[r²SCAN] Ca2CdH6 [Fm-3m]: theoretical smallest direct gap = 0.954 eV